{"formula": "Sc2Nb2SnGe", "sg": "Imma", "xc": "DFT-HSE06", "remark": "doubtful: the cell and its end members may not have kept one structure", "energy of mixing from ScNbGe and ScNbSn in the P4/nmm structure [meV/atom]": 23.44}
{"formula": "Sc4Nb4SnGe3", "sg": "I4mm", "xc": "PET-OMAD-S (machine-learned potential)", "remark": "doubtful: the cell and its end members may not have kept one structure", "energy of mixing from ScNbGe and ScNbSn in the P4/nmm structure [meV/atom]": 15.21}